Simulation summary

Compound; Space group; System; Theory; Calculated band-gap energy [eV]; experiment
KAsSn2O6; Amm2, #38; under 6 GPa; HSE06@PBE; 3.6; -
Ga8In4AsPSb10; Cm, #8; -; MVS; 0.0; -
TeO2; C2; -; HSE06+D3(BJ); 4.0; TeO2 (amorphous): optical gap 3.79 eV (UV optical absorption)
Rb2MgMnF6; Fm-3m, #225; FM state; r²SCAN; 4.1; -